Calculated properties

compound & symmetry & case & theory & work function [eV] \\
\hline
Ca2Ir2Ni & Immm & (100) surface, 10.8 Å film & v2-sregTM & 3.43 \\
tetragonal Nb$_3$Ge$_2$(100) slab & P4/mbm & 3.4-Å-thick slab & HSE06 & 4.28 \\
orthorhombic Ru$_2$LaGeN(100) slab & Cmcm & 5.9-Å-thick slab & r²SCAN+SOC & 3.88 \\
aluminum (Al) & - & (0001) film, thickness of about 14 Å, with substitution of the outermost Al by Ag & PBEsol & 4.66 \\
monoclinic ZrSeTe & C2/m & sheet, 2 ML & TM & 5.04 \\
Sr4ZnIn3 & P4/mmm & (110) surface, 11.1 Å film & SOGGA & 2.79 \\
tetragonal In$_5$YLa$_4$(110) slab & P4/mmm & 10.8-Å-thick slab & HSE06 & 3.00 \\
monoclinic strontium mononitride (SrN) & C2/m & (001) surface plane, 19.9-Å-thick slab & HSE06 & 1.58 \\